DFT results

Yb5Ru2O12 (C2/m) | r²SCAN | computed VBM–CBM gap 0.43 eV
monoclinic Ba₂GdZrO₆ (No. 12) | r²SCAN | computed VBM–CBM gap 0.00 eV
orthorhombic PuZn₃P₃ (No. 63) | r²SCAN | computed VBM–CBM gap 0.23 eV
hexagonal Ta₆CoGa₂ (No. 189) | r²SCAN | computed VBM–CBM gap 0.00 eV
trigonal Rb₂GdTmO₄ (No. 164) | HSE06 (remark: 4f levels left out) | computed VBM–CBM gap 5.20 eV
monoclinic TmSbO₄ (No. 14) | HSE06 (remark: 4f levels left out) | computed VBM–CBM gap 4.32 eV
orthorhombic KNa₂OsO₅ (No. 71) | HSE06 | computed VBM–CBM gap 0.00 eV
orthorhombic W₃Mn₃B₄ (No. 38) | r²SCAN | computed VBM–CBM gap 0.00 eV
monoclinic CoNiIr (No. 12) | r²SCAN | computed VBM–CBM gap 0.00 eV
triclinic C₂₄H₃₂Br₂N₄O₆ (No. 2) | HSE06 | computed VBM–CBM gap 4.22 eV
tetragonal Li₂CaPbF₈ (No. 82) | HSE06 | computed VBM–CBM gap 5.17 eV
rhombohedral K₃Be₂Cl₈ (No. 166) | HSE06 | computed VBM–CBM gap 0.00 eV
rhombohedral CeCoH₆ (No. 166) | HSE06 | computed VBM–CBM gap 2.35 eV
monoclinic Rb₄PdPtAs₂ (No. 12) | HSE06 | computed VBM–CBM gap 0.00 eV
tetragonal LaBiO₂Br₂ (No. 99) | HSE06 | computed VBM–CBM gap 3.01 eV
rhombohedral Ba₃Mo₂O₆N₂ (No. 166) | HSE06 | computed VBM–CBM gap 4.35 eV
trigonal Ca₃Mg₂Cu₂P₄ (No. 164) | HSE06 | computed VBM–CBM gap 0.96 eV
triclinic TlAsClF₃ (No. 2) | r²SCAN | computed VBM–CBM gap 4.21 eV
tetragonal Cs₂Ba(O₂)₂ (No. 122) | HSE06 | computed VBM–CBM gap 4.12 eV
rhombohedral SrEuAsBr (No. 160) | r2SCAN+rVV10 | computed VBM–CBM gap 0.00 eV
monoclinic C₁₄H₈Cl₂N₂O₂ (No. 14) | HSE06 | computed VBM–CBM gap 3.17 eV
triclinic CdAl₂Te₃Se (No. 1) | r2SCAN+rVV10 | computed VBM–CBM gap 2.20 eV
hexagonal MoO₃ (No. 173) | HSE06 | computed VBM–CBM gap 3.57 eV; vs experiment: MoO3 (Pnma): optical gap 3.05 eV (approximate)
rhombohedral Na₃PdGa₃O₈ (No. 166) | HSE06 | computed VBM–CBM gap 3.53 eV
orthorhombic La₃YTe₆ (No. 58) | HSE06 | computed VBM–CBM gap 0.49 eV
ZrRhCu4 (F-43m) | r²SCAN | computed VBM–CBM gap 0.00 eV
trigonal HfRuI₆ (No. 162) | HSE06 | computed VBM–CBM gap 2.29 eV
CsLiTcI6 (P312) | r2SCAN+rVV10 | computed VBM–CBM gap 1.38 eV
monoclinic NdSm₃S₆ (No. 11) | HSE06 (remark: 4f levels left out) | computed VBM–CBM gap 1.79 eV
AlPSe4 (P-42c) | GW (G0W0@r2SCAN) | computed VBM–CBM gap 3.03 eV
Ba2Ce3S8 (C2/m) | HSE06 | computed VBM–CBM gap 2.23 eV
monoclinic Na₂MnTi₂Se₆ (No. 12) | HSE06 | computed VBM–CBM gap 0.94 eV